reaction ZnCl(OCH2CF3)(g) + e⁻ → Zn(OCH2CF3)(g) + Cl⁻(g) | r2SCAN-D4//ωB97X-D3(BJ) (remark: not checked against measurements) | thermodynamic energy threshold E_thr at 0 K: 0.84 eV
InGaZnO4 in a low-density amorphous state at 4.75 g/cm³, In atom (bonded to 5 O at 2.07 to 2.25 Å), non-defective cell, melt-quench realization 5 | r2SCAN (remark: such values missed their lab check, which had only other elements; a learned potential made the glass) | ¹¹⁵In C_Q: 111 MHz | asymmetry parameter of the nuclear quadrupole interaction: 0.48
RhH(PF3)4* → Rh(PF3)4* + H* on Al/Rh-terminated RhAl(110) | r2SCAN+rVV10//rev-vdW-DF2 (remark: the same calculation in rev-vdW-DF2 missed its lab check; further bonds break past the saddle) | ETS − EIS, with the adsorbed reactant as initial state: 0.07 eV | saddle-point energy with respect to the gaseous reactant: -0.65 eV
O-deficient site (V_O) with 2 H added, close to the a-Al2O3/a-InGa3Zn2O8 interface, at a depth of 1.1 Å in amorphous InGa3Zn2O8 from interface 1 | HISS (remark: one site in one model; a lower structure may be missing; includes a wider rearrangement of the stack; not checked against measurements) | total binding energy with respect to 2 isolated H atoms (positive = stable), with the charge state held at +2: 5.27 eV | Eb relative to 2 free H atoms (positive if bound), EF at the CBM of a-InGa3Zn2O8: 5.27 eV
aqueous conversion of [Ce(SO4)(OH)(H2O)6] (dodecahedral, doublet, ligand bound by 1 sulfuryl O) to [Ce(SO4)(OH)(H2O)4] (octahedral, doublet, ligand bound by 1 sulfuryl O), balanced by liquid water; ligand, in any protonation state: sulfate | r2SCAN-D4/SMD//B3LYP-D4 with no outer waters (remark: not checked against measurements; Ce's f orbital was held fixed, which can move it by several kJ/mol) | standard Gibbs energy change (ΔG°, 25 °C): 5.8 kJ mol⁻¹
O vacancy near the amorphous SiO2/amorphous InGaZnO4 interface, 0.7 Å into the amorphous InGaZnO4 from interface 2, total charge +1, reaction: H in the O vacancy → the vacancy + H on a nearby anion | HSE06 (remark: one path at one site in one model; the reactants have a lower arrangement; not checked against measurements) | ΔE‡ (forward): 1.35 eV
4H-carborundum, Li interstitial, 4H, q = +1, n_def = 1×10²⁰ cm⁻³, without phonon-carrier scattering, isotropic average | PBEsol (partly with r2SCAN force constants) + T-matrix and Boltzmann transport (remark: the same calculation in r2SCAN missed its lab check on dopants that give free carriers; the defect's scattering is probably a little low) | reduction in lattice thermal conductivity at room temperature: 19 % | additional thermal resistivity at room temperature: 0.55 m K/kW
CN on (110)-oriented tetragonal MoSi2 with a mixed Mo/Si terminating layer | rev-vdW-DF2 | net QTAIM charge on the adsorbate: -1.49 e | work function change upon adsorption at one adsorbate per 1.25 nm²: 0.19 eV | highest harmonic wavenumber of the adsorbate: 1375 cm-1
Pd5B2 (space group No. 15) | rev-vdW-DF2 | maximum phonon frequency without non-analytical term correction (NAC): 532 cm-1 | zero-point energy: 0.040 eV atom⁻¹ | vibrational entropy S_vib(298 K), per mol f.u.: 210.5 J/(mol K)
amorphous Si3N4 with 4.3×10¹⁴ cm⁻² NH2 and 4.3×10¹⁴ cm⁻² NH, reaction HexSH → C6H13S* + H* (by S-H scission, opening one of the surface's Si-N bonds; HexSH = hexanethiol), 1.16 nm² periodic slab, gas held at 10 Pa | transition-state theory on optB88-vdW//r2SCAN+rVV10 (remark: r2SCAN+rVV10 missed its lab check on sticking probabilities; its edge-sharing tetrahedra may be unusually reactive; one patch of a glass that a learned potential made; the product can fall back, so it assumes a further step that takes 1 s; the slab has a lower form; with estimated vibrations) | log10 of the net turnover frequency in s⁻¹ at 150 °C, neglecting competing reactions: -4.1 | log10 of the net turnover frequency in s⁻¹ at 250 °C, neglecting competing reactions: -6.2 | log10 of the net turnover frequency in s⁻¹ at 350 °C, neglecting competing reactions: -7.7 | log10 of the net turnover frequency in s⁻¹ at 450 °C, neglecting competing reactions: -8.8
a C dangling bond (backed by three Si) near the interface of SiO2 on 4H-SiC(11-20), 0.8 Å into the 4H-SiC from interface 1, total charge 0, reaction: C• + H2 → C-H + H | RPBE (remark: one path at one site in one model; the same calculation in HSE06 missed its lab check) | ΔE‡ (forward): 0.31 eV | reverse energy barrier: 0.35 eV | EFS − EIS: -0.04 eV
gas-phase dissociative electron attachment e⁻ + SnMe2F2 → SnMeF2⁻ + CH3 | r2SCAN-D4//ωB97X-D3(BJ) (remark: not checked against measurements) | thermodynamic energy threshold E_thr at 0 K: -0.09 eV
gas-phase dissociative electron attachment e⁻ + ZnMe(hfac) → Zn(hfac) + CH3⁻, hfac: hexafluoroacetylacetonato | B2GP-PLYP-D3(BJ)//ωB97X-D3(BJ) (remark: not checked against measurements) | thermodynamic energy threshold E_thr at 0 K: 3.14 eV
gas-phase dissociative ionization e⁻ + La(iPrCp)3 → La(iPrCp)2⁺ (rearranged) + iPrCp + 2 e⁻ | ωB97M-V//ωB97X-D3(BJ) (remark: not checked against measurements) | thermodynamic energy threshold E_thr at 0 K: 8.52 eV
an isolated pair of neutral Zn and Ir atoms, lowest electronic state found, relative to the separate atoms | scalar-relativistic PBE0 (remark: not checked against measurements) | interaction energy at a separation of 0.35 Å: 8040.7 eV | interaction energy at a separation of 0.4 Å: 5455.9 eV | interaction energy at a separation of 0.45 Å: 3834.9 eV | interaction energy at a separation of 0.5 Å: 2757.5 eV | interaction energy at a separation of 0.6 Å: 1451.0 eV | interaction energy at a separation of 0.7 Å: 790.0 eV
clean molybdenum (110) surface, inhibitor layer of CF3COOH (bound by CF3COOH → C2OF3* + O* + ½ H2), in-plane cell area 1.54 nm² | RPBE//r2SCAN+rVV10 (remark: r2SCAN+rVV10 missed its lab check on layers' densities and losses; the first product reacted further) | areal density at saturation (limit: no sites left, or further molecules bound more than 2.0 eV less strongly than the first): 3.3 molecules per nm²
cyclo[CCHCHCHCHCH]* + O* → cyclo[CCCHCHCHCH]* + OH* on Ru(10-11) | r2SCAN+rVV10//rev-vdW-DF2 (remark: the same calculation in rev-vdW-DF2 missed its lab check) | energy barrier measured from the isolated adsorbed reactants: 1.62 eV
Ti–Se pair (neutral atoms, isolated), lowest electronic state found, interaction energy divided by the bare nuclear Coulomb repulsion | scalar-relativistic r2SCAN (remark: not checked against measurements; r2SCAN's free Ti atom has a configuration that isn't the lowest in CCSD(T)) | screening function χ at an internuclear separation of 1.5 Å: 0.00139 | screening function χ at an internuclear separation of 1.6 Å: 0.000673 | screening function χ at an internuclear separation of 1.8 Å: -0.000264 | screening function χ at an internuclear separation of 2 Å: -0.000740
the gas-phase silylation ScCl3 + SiH2Cl2 → Sc(SiHCl2)Cl2 + HCl | ωB97X-D3(BJ) | length of the newly formed Sc–Si bond in the first product: 2.62 Å | BO_Mayer(Sc–Si) of the new bond in product 1: 0.72 | Hirshfeld charge of Sc in the first product: 0.49 e | r(H–Cl) for the bond formed in the second product: 1.28 Å | Mayer bond order of the new H-Cl bond in the second product: 0.99
Si-O bond-breaking step for hydrogen silsesquioxane (cluster model SiH(OH)2-OSiH3) reacting with HF in water, 3 extra explicit H2O, [etchant] = 1 M, associative pathway | DLPNO-CCSD(T)/CBS//B3LYP-D4 plus ωB97M-V/SMD solvation (remark: this method missed its lab check) | overall free-energy barrier ΔG‡ (25 °C, largest climb from the reactants or any earlier minimum): 62.4 kJ mol⁻¹ | log10 of the Eyring rate constant per bond (s⁻¹) at 25 °C and 1 M etchant: 1.9
copper dialuminide (CuAl2) (space group No. 140), random distribution of interstitial oxygen, 2.9 for every 100 atomic sites of the perfect crystal | PBEsol | typical nearest-neighbor distance d(O–O): 5.11 Å | typical distance d(O–Cu) to the closest Cu atom: 3.09 Å | typical distance d(O–Al) to the closest Al atom: 1.92 Å | typical nearest-neighbor distance d(Cu–Cu): 2.39 Å | typical distance d(Cu–Al) to the closest Al atom: 2.53 Å | typical nearest-neighbor distance d(Al–Al): 2.70 Å
aqueous cleavage of the Si-O bond of Si(OH)3-OSO2OH (a cluster model of SiO2 in sulfuric acid) by OH⁻, with 3 extra explicit water molecules and 1 M etchant, via an associative route other than the lowest route identified | LC-ωPBE-D3(BJ)/SMD//B3LYP-D4 (remark: this method missed its lab check) | overall free-energy barrier ΔG‡ (25 °C, largest climb from the reactants or any earlier minimum): 46.8 kJ mol⁻¹
amorphous SiO2 with 4.1 OH per nm², surface O atom (bonded to Si, and to Si of the adsorbate; 0.7 Å below the adsorbate-free surface's top heavy atom; one of 3 alike) beside the adsorbed product of the step O-H* + (O)2Si(SiCl3)Cl* → (O)3Si(SiCl3)* + HCl (earlier: Si2Cl6 binds at O-H and loses Cl as HCl, then the grafted group loses Cl as HCl to another O-H; SiCl3 = trichlorosilyl), coverage 0.69 per nm² | HSE06 ΔSCF on r2SCAN+rVV10 geometries (remark: its lab check passed, but had no case like this; one small patch, and a learned potential made the glass; the surface is metastable, as it has a lower form; the product may have lower forms) | O 1s XPS binding energy referred to the vacuum level of the surface before adsorption and calibrated to a single measured peak: 538.24 eV | ΔBE(O 1s) vs. the substrate peak: 0.07 eV
bare CoSi2(111), ending in a Si-Co-Si trilayer, C atom (in C4CoO4; bonded to O and Co, and to Co and Si of the surface) of reacted Co2(CO)8 (split into 2 × C4CoO4 (on Co and Si)), coverage 0.91 per nm² | r2SCAN ΔSCF on r2SCAN+rVV10 geometries (remark: its lab check passed, but had no case like this; other products may be lower) | binding energy Eb of the carbon 1s level with respect to the Fermi energy after calibration to one experimental line: 285.46 eV
extra N atom at an interstitial site in a stack of monoclinic HfO2(010) between W(110) electrodes, 1.3 Å from the outermost electrode layer at interface 1, areal density 9.4×10¹³ cm⁻² | r2SCAN (remark: one site in one model; not checked against measurements) | formation energy at the Fermi energy of the electrode, using the N2 molecule as the chemical potential reference: -2.87 eV
Cl-covered Si(001)-2×1, reaction SiH4(g) + Cl* → H* + SiH3Cl(g) (exchange with a surface group; the two bonds swap partners) at a surface Si atom, 2.36 nm² cell | transition-state theory on r2SCAN+rVV10 (remark: not checked against measurements) | common logarithm of the barrier-crossing frequency per free site, in s⁻¹, from the gas at 1 Torr and 400 °C: -8.3 | common logarithm of the barrier-crossing frequency per free site, in s⁻¹, from the gas at 1 Torr and 600 °C: -5.7 | common logarithm of the barrier-crossing frequency per free site, in s⁻¹, from the gas at 1 Torr and 800 °C: -4.0 | common logarithm of the barrier-crossing frequency per free site, in s⁻¹, from the gas at 1 Torr and 1000 °C: -2.8
amorphous In-Ga oxide (In:Ga = 1:1), In atom (bonded to 6 O; 2.63 Å from the defect) at interstitial H (charge +1; as a hydroxyl; nearest metals Ga at 2.4 Å, Ga at 2.5 Å, In at 2.5 Å, In at 2.6 Å and Ga at 3.1 Å) | r2SCAN (remark: not checked against measurements; a learned potential made the glass; without the cell's charged background, about 0.2 eV higher per unit of positive charge; with the core hole its sign may differ) | initial-state In 1s core-level binding energy shift relative to the In average in the defect-free film: -0.25 eV | initial-state In 1s core-level shift (CLS) from the same atom's binding energy in the pristine structure: 0.18 eV
gaseous BH2(SiMe3), name: (trimethylsilyl)borane | ωB97X-D3(BJ) | B–H distance (center to ligand): 1.203 Å | B–Si interatomic distance: 2.017 Å | θ(H–B–H): 116 ° | angle H-B-Si: 122 °
Sb–Bi pair (neutral atoms, isolated), for the lowest-energy unrestricted determinant found | scalar-relativistic r2SCAN | spin-squared expectation value ⟨S²⟩ at 1.5 Å: 0.00 | spin-squared expectation value ⟨S²⟩ at 1.6 Å: 0.00 | spin-squared expectation value ⟨S²⟩ at 1.8 Å: 0.00 | spin-squared expectation value ⟨S²⟩ at 2 Å: 0.00 | spin-squared expectation value ⟨S²⟩ at 2.2 Å: 0.00 | spin-squared expectation value ⟨S²⟩ at 2.4 Å: 0.00
α-Al2O3 (space group R-3c), C on O's site next to interstitial H, charge +3, C1 symmetry, local vibrational mode: the highest of 4, mainly a stretch of C-H | HSE06 at r2SCAN's lattice | ν_harm: 3345 cm-1
surface reaction Me-amd(ads) + HCOOH(ads) → HMe-amd(ads) + HCOO(ads) on Ni(111), HMe-amd: N,N'-dimethylacetamidine, Me-amd: N,N'-dimethylacetamidinate | harmonic transition-state theory on RPBE//rev-vdW-DF2 | log10 of the site-normalized forward rate constant in s⁻¹ at unit coverages, 200 °C: 4.1 | log10 of the site-normalized forward rate constant in s⁻¹ at unit coverages, 300 °C: 5.4 | log10 of the site-normalized forward rate constant in s⁻¹ at unit coverages, 400 °C: 6.3 | common logarithm of the rate constant of the back reaction in s⁻¹ per site, at 300 °C and unit coverages: 7.3
melt-quenched TiN thin film on CsCl-type ScAl(110), layer atom density 44 per nm², sample mean (N = 2), simulation cell area 128 Å² | LAK + Boltzmann transport (remark: the same calculation in r2SCAN missed its lab check on pure metals; a learned potential made the layer; the bare face reconstructs in this cell; so thin a layer can crystallize, which makes the result depend on the cell) | non-specularity 1 − p of electron scattering (0 if specular): 0.463 | thickness-normalized surface resistivity contribution, Δρ·t per surface, thick film, current-direction average: 17.82 μΩ cm nm | resistivity increase due to surface scattering times film thickness, per surface, for thick films carrying current along [001]: 17.71 μΩ cm nm | resistivity increase due to surface scattering times film thickness, per surface, for thick films carrying current along [1-10]: 17.92 μΩ cm nm